Calculated properties

| compound | case | theory | remark | outward E$_{kin}$ of HfO$_{3}$ after escape (estimate for 27.55 eV recoil) [eV] | outward E$_{kin}$ of HfO$_{3}$ after escape (estimate for 34.76 eV recoil) [eV] |
|---|---|---|---|---|---|
| a-HfO$_{2}$ (6.7 OH/nm²) | recoil ejection of Hf from the surface, Hf bonded to 7 O atoms of the slab and 4.27 Å lower than the highest atom, initial velocity along the outward normal, 1.19 nm² supercell, T = 0 K | r2SCAN molecular dynamics | not checked against measurements; a learned potential made the glass | 1.27 | 8.87 |